Simulation summary

When a (100)-oriented surface of CaAg2Ge2 in I4/mmm (4.3 Å film) is calculated with TM, the work function is 3.88 eV.